Simulation summary

formula; symmetry; system; functional; net spin on the atom (in its Voronoi cell) [electrons]; net s spin on the atom (in its PAW sphere) [electrons]; net p spin on the atom (in its PAW sphere) [electrons]; net d spin on the atom (in its PAW sphere) [electrons]
diamond cubic Si; Fd-3m; Au on Si's site next to N on Si's site, charge -1, spin 1/2, about Cs symmetry, nucleus: Si with 4 Si at 2.35 to 2.37 Å, 3.78 Å from the atom with the most spin, mean of 2 alike; DFT-HSE06; 0.045; 0.003; 0.009; 0.004